First-principles data

crystal & symmetry & case & functional & remark & result \\
\hline
low-cristobalite SiO2(101) carrying 4.9 single silanol (≡Si–OH) sites per nm² & - & etch step (*O)3Si(CH3) + HCl(g) → (*O)2SiCl(CH3) + *OH (HCl breaking the Si-O back bond), supercell cross-section 1.63 nm² & r2SCAN+rVV10 & - & zero-point vibrational energy (ZPVE) correction to the barrier height from the adsorbed state 0.06 eV; ZPE correction to the transition-state energy relative to the separated reactants 0.12 eV; zero-point vibrational energy (ZPVE) correction to the pre-reaction adsorption energy 0.05 eV; ΔZPE of reaction, from isolated reactants to product 0.11 eV \\
one Au atom on suspended single-layer 1T-PtSe2 with a closest-spaced pair of V_Se, one per face & - & in its adsorbed configuration & r2SCAN+rVV10 & this method missed its lab check & d⊥ from the sheet mid-plane 1.48 Å \\
BaTiO3 (bulk, tetragonal, P4mm) & - & at -2% biaxial strain in its (001) plane & HSE06 on r2SCAN+rVV10 geometries & not checked against measurements & theoretical electronic band gap 3.41 eV \\
gas-phase dissociative electron attachment e⁻ + MoO2(NMe2)2 → MoO2(NMe2) + NMe2⁻ & - & - & ωB97M-V//ωB97X-D3(BJ) & not checked against measurements & thermochemical threshold at 0 K 2.78 eV \\
decomposition of surface-bound N2H4 to surface-bound NH2NH and H on Ru(0001) with 5.9 coadsorbed NH per nm² & - & cell cross-section 1.02 nm^2 & RPBE//rev-vdW-DF2 & - & activation energy from the adsorbed reactant 0.76 eV; Ea,rev (from separately adsorbed products) 1.14 eV; ETS(covered) − ETS(clean), both relative to the gas phase 0.32 eV \\
NH adsorbed on bare Mo(110) & - & coverage 0.89 per nm², intact & rev-vdW-DF2 & the same calculation in r2SCAN+rVV10 missed its lab check & energy of adsorption, negative when adsorption is favorable -6.04 eV \\
a free-standing (001) film of 6 cation layers cut from tetragonal (P42/nmc) HfO2 & - & indexed on a 3.6 × 3.6 × 5.2 Å cell, at +1.5% biaxial strain, bare & r2SCAN+rVV10 & not checked against measurements; it may have no barrier to the lower form; only metastable & mean cation–anion bond length in cation layer 1 (numbered from the surface, average of the two faces) 2.035 Å; mean cation–anion bond length in cation layer 2 (numbered from the surface, average of the two faces) 2.097 Å; mean cation–anion bond length in cation layer 3 (numbered from the surface, average of the two faces) 2.120 Å \\
beta-trisilicon tetranitride & - & silicon self-interstitial (Si_{i}), charge +2, atom: Si with 4 N at 2.06 to 2.52 Å and 1 Si at 2.62 Å, part of the defect & PBEsol ΔSCF on r2SCAN geometries & such values missed their lab check; the frozen core may make Si's shifts 10 to 20% too large; less sure, as charge may have moved towards the hole & Si 2p XPS chemical shift relative to the defect-free host 1.29 eV \\
alpha-quartz germanium(IV) oxide & P3121, #152 & ruthenium substituting for germanium (Ru_{Ge}) & HSE & less sure for a partly filled d or f shell; the host's gap may be too narrow & charge-state transition level (+1/+2) referenced to the VBM 1.50 eV; charge-state transition level (+1/+2) under the CBM 4.35 eV; charge-state transition level (0/+1) referenced to the VBM 2.79 eV; charge-state transition level (0/+1) under the CBM 3.06 eV; charge-state transition level (-1/0) referenced to the VBM 4.84 eV; charge-state transition level (-1/0) under the CBM 1.02 eV \\
otherwise H-covered Si(001)-2×1 with rebonded SB steps & - & reaction PH2* + H* → PH* + H2(g) (elimination from an adsorbed fragment; the group's H leaves with the other site's H) at two neighbouring rebonded atoms at a step's foot (Si-PH2 and Si-H), 4.73 nm² cell & RPBE//r2SCAN+rVV10 & not checked against measurements; its electronic state is in doubt; the path's product lies well above the lowest; the saddle may be that of another motion & backward barrier from the adsorbed products 0.10 eV \\
zinc-blende Si0.5Ge0.5 & - & germanium self-interstitial (Ge_{i}), an ordered alloy, charge +1, spin 1/2, about Cs symmetry, nucleus: Si with 4 Ge at 2.40 to 2.41 Å, 4.62 Å from the atom with the most spin & DD-PBE0 on HSE06 geometries & this charge is never the stable one & atomic spin population (Voronoi partitioning) 0.032 electrons \\
ordered Hf0.5Zr0.5O2 & Pc, #7 & nitrogen substituting for oxygen paired with an oxygen-site vacancy (N_{O}–V_{O}), polar orthorhombic phase, alternating Hf and Zr (001) layers, charge state +3, one O site coordinated by 2 Hf (2.04–2.14 Å) and 1 Zr (2.17 Å), the other by 2 Zr (2.03–2.16 Å) and 1 Hf (2.13 Å) & r²SCAN & - & Bader charge of one O atom 4.1 Å from the defect center -1.33 e; Bader charge of one O atom 4.2 Å from the defect center -1.32 e; Bader charge of one O atom 4.3 Å from the defect center -1.32 e; Bader charge of one O atom 5.8 Å from the defect center -1.31 e \\
moly disilicide & I4/mmm, #139 & cleavage fracture on (001) planes, C11b, Si termination on both faces, layer spacing 1.33 Å at the cleavage plane & r²SCAN & - & traction at a rigid opening displacement of 1.4 Å 18.7 GPa; traction at a rigid opening displacement of 1.9 Å 8.02 GPa; traction at a rigid opening displacement of 2.6 Å 2.69 GPa; traction at a rigid opening displacement of 3.6 Å 0.72 GPa \\
tetragonal (P42/nmc) ZrO2 co-doped with Y on 6.25% and Ce on 3.12% of the cation sites, with compensating vacancies on 1.56% of the O sites & - & fully relaxed, single Zr29Y2CeO63 SQS & HSE06 on r2SCAN+rVV10 geometries & the same calculation in r2SCAN+rVV10 missed its lab check & total energy difference with respect to the polar Pca2_1 polymorph 1.4 meV per formula unit \\
Hf0.5Zr0.5O2 in the tetragonal P42/nmc structure with Sr replacing 3.12% of the cations, charge-balanced by vacancies on 1.56% of the O sites & - & epitaxially strained to the (111) plane of the polar phase at +1% biaxial strain, in its own lowest-energy orientation, single Zr16Hf15SrO63 SQS & GGA-PBEsol & not checked against measurements; the tetragonal cell is distorted, and is tetragonal only on average & direction-averaged optical permittivity 5.30 \\
orthorhombic Pca2₁ ZrO2 & - & biaxial strain 0% in the (001) film plane, domain-wall-free switching along the path that swaps polar and spacer layers & r²SCAN & the same calculation in r2SCAN+rVV10 missed its lab check; real films switch at far lower fields & intrinsic coercive field from the maximum slope of the switching path, forward 10.2 MV/cm; backward-switching intrinsic Ec, from the steepest gradient of the energy–polarization path 10.6 MV/cm \\
rock salt Ga0.75Sc0.25N with compensating vacancies on 2.08% of the cation sites and compensating vacancies on 2.08% of the N sites & - & stress-free, one quasi-random Ga35Sc12N47 cell & r²SCAN & the same calculation in r2SCAN+rVV10 missed its lab check & energy above the wurtzite phase 440.2 meV per formula unit \\
amorphous TiO2 with 4.1 OH per nm² & - & inhibitor layer of acetic acid (bound by AcOH + OH* → C2H3O2* + H2O), 1.46 nm² cell & r2SCAN+rVV10 & this method missed its lab check on layers' densities and losses; one patch of a glass that a learned potential made & reaction energy per newly adsorbed molecule as the surface density rises from 0 to 0.7 molecules/nm² -0.78 eV; reaction energy per newly adsorbed molecule as the surface density rises from 0.7 to 1.4 molecules/nm² -0.39 eV; reaction energy per newly adsorbed molecule as the surface density rises from 1.4 to 2 molecules/nm² -0.17 eV; reaction energy per newly adsorbed molecule as the surface density rises from 2 to 2.7 molecules/nm² -0.20 eV; reaction energy per newly adsorbed molecule as the surface density rises from 2.7 to 3.4 molecules/nm² -0.12 eV; reaction energy per newly adsorbed molecule as the surface density rises from 3.4 to 4.1 molecules/nm² 0.03 eV \\
a shorted capacitor of tetragonal (P4mm) BaTiO3 (001) between SrO-ended SrIrO3(001) electrodes & - & 17 cation planes thick, ending in TiO2, cubic perovskite SrIrO3 strained to fit the film, abrupt single-domain model, planes counted from the interface that the polarization points away from & r2SCAN+rVV10 & not checked against measurements & mean QTAIM charge of the cations in cation plane 7 2.30 e; mean QTAIM charge of the cations in cation plane 8 1.56 e; mean QTAIM charge of the cations in cation plane 9 2.30 e; mean QTAIM charge of the cations in cation plane 10 1.56 e; mean QTAIM charge of the cations in cation plane 11 2.30 e; mean QTAIM charge of the cations in cation plane 12 1.56 e \\
aqueous cleavage of the B-O bond of B(OH)2-OSi(OH)3 (a cluster model of borosilicate glass) by water (helped by acetic acid) & - & associative pathway, 3 additional explicit waters, etchant concentration 1 mol/L & ωB97M-V/SMD//B3LYP-D4 & this method missed its lab check; the change with temperature is unreliable & ΔG‡ at 80 °C (maximum rise in G from the reactants or any prior minimum) 58.6 kJ mol⁻¹; decadic logarithm of the Eyring–Polanyi rate per bond in s⁻¹ at 80 °C with etchant at 1 mol dm⁻³ 4.2 \\
amorphous form of In2O3 & - & In atom (bonded to 6 O; 3.36 Å from the defect) at interstitial H (charge -1; as H on metal; nearest metals In at 1.8 Å, In at 2.0 Å, In at 2.2 Å, In at 3.0 Å and In at 3.4 Å) & HSE06 on r2SCAN geometries & such values missed their lab check, which had only other elements; a learned potential made the glass; usually not the lowest form at this charge; includes a lasting rearrangement of the glass & C_Q (e²qQ/h) of ¹¹⁵In -209 MHz \\
surface reaction W(OH)(ads) + H(ads) → W(ads) + H2O(ads) on W(110) & - & - & rev-vdW-DF2 & the saddle is only one stage's, and another may be higher; DFT didn't follow the whole path & TS W···O distance (bond cleavage) 3.86 Å; r(O···H) of the newly forming bond in the transition structure 0.97 Å; ν‡ (magnitude of the imaginary frequency, fixed slab) 73 cm⁻¹; net charge on the adsorbate at the saddle point (Bader partitioning) -0.21 e; ZPVE correction to the forward barrier height 0.09 eV \\
BN & F-43m & vacancy of B, charge 0, spin 3/2, about Td symmetry, nucleus: N with 3 B at 1.52 Å, with the most spin, mean of 4 alike & HSE & - & ¹⁴N isotropic hyperfine coupling constant 17.8 MHz; axial part b of the ¹⁴N hyperfine interaction (A∥ = a_iso + 2b) 10.8 MHz; ¹⁴N quadrupole coupling constant e²qQ/h 2.21 MHz; asymmetry parameter η 0.00; atomic spin population (Voronoi partitioning) 0.609 electrons; integrated s spin density inside the atomic PAW sphere 0.027 electrons \\
one Na atom incorporated in the a-SiC:H network with 42% H & - & charge +1, Fermi level at the gap centre, ⟨lowest-energy site⟩ averaged over the simulation cells & DD-PBE0 on r2SCAN geometries & not checked against measurements; the glass is a bond-switching model & solution energy referenced to the isolated Na atom -0.92 eV \\
reaction W(CH3)6(g) + 8/3 Si3H8(g) → WSi2(s) + 6 SiH3CH3(g) + 5/3 H2(g) & - & - & rev-vdW-DF2 & this method missed its lab check, putting depositions too far uphill & reaction energy without zero-point or thermal corrections -7.55 eV; free energy change of the reaction at 200 °C, 1 bar of each gas -9.69 eV; free energy change of the reaction at 300 °C, 1 bar of each gas -10.11 eV; free energy change of the reaction at 400 °C, 1 bar of each gas -10.53 eV \\
CoSi2 & Fm-3m & interstitial B & r²SCAN & not checked against measurements & ΔEf relative to the most stable B site (Co-rich limit set by E_f = 0 for a native defect) 1.67 eV; ΔEf relative to the most stable B site (Si-rich limit set by E_f = 0 for a native defect) 2.61 eV; defect formation energy relative to the lowest-energy B site, with chemical potentials halfway between their extremes 2.14 eV \\
the gas-phase dissociative electron attachment e⁻ + GeH3(OH) → GeH2(OH)⁻ + H & - & - & r2SCAN-D4//ωB97X-D3(BJ) & not checked against measurements & thermochemical threshold at 0 K 1.77 eV \\
bare TiN(100) surface & - & reaction SiMe2(tBu)(NMe2) → SiMe2(tBu)* + NMe2* (SiMe2(tBu)(NMe2) = (tert-butyl)(dimethylamino)dimethylsilane), 1.16 nm² slab cell, gas phase at 10 Pa & transition-state theory on r2SCAN+rVV10 & this method missed its lab check on sticking probabilities & activation energy of the reaction from the adsorbed state, from the local Arrhenius slope at 250 °C 1.58 eV; log10 of the first-order pre-exponential factor for reaction of the adsorbed species in s⁻¹ at 250 °C 13.0; log10 of the first-order rate constant for reaction of the adsorbed species, in s⁻¹, at 250 °C -2.2; log10 kr (reverse reaction, kr in s⁻¹) at 250 °C 1.0; log10 of forward reaction events per site per second at 250 °C, disregarding the reverse reaction -8.0 \\
otherwise H-covered 4H-SiC(0001) & - & reaction SiCl3CH3(g) → SiCl2CH3* + Cl* (dissociative adsorption) at two neighbouring top atoms (bare Si and bare Si), 0.98 nm² cell & HSE06-D3(BJ)//r2SCAN+rVV10 & r2SCAN+rVV10 missed its lab check on barriers; a spin crossing wasn't calculated & reverse activation energy 2.64 eV \\
[Zn(CH5N)(H2O)5]²⁺(aq) & - & octahedral, singlet, ligand bound by 1 amine N; ligand, in any protonation state: methylamine & ωB97M-V/SMD//B3LYP-D4 with 12 explicit outer waters & - & total charge on the outer waters from IAO population analysis 0.48 e \\
tetragonal (P42/nmc) Hf0.5Zr0.5O2 with V on 12.5% of the cation sites and N on 6.25% of the anion sites & - & stress-free, one quasi-random Hf14Zr14V4O60N4 cell & HSE06 on r2SCAN+rVV10 geometries & not checked against measurements; the tetragonal cell is distorted, and is tetragonal only on average & HOMO offset relative to the polar orthorhombic Pca2_1 phase, with levels aligned at the anions 0.02 eV; conduction band minimum relative to that of the polar Pca21 phase (aligned at the anions) -0.03 eV \\
reaction of adsorbed MoO2Cl2 with adsorbed H to produce adsorbed MoO2Cl and HCl on the Mo/N-terminated (001) surface of β-Mo2N & - & - & optB88-vdW//rev-vdW-DF2 & this method puts whole depositions too far uphill & energy change of the surface reaction, each species adsorbed on its own 2.29 eV \\